[LDA] CdMgPF (P-6m2, hexagonal): formation energy = -1.19 eV/atom
[PBEsol] Ni3Cu3Sn2 (R-3m) (remark: doubtful: it includes the strain energy of another functional's geometry): formation energy = -0.08 eV/atom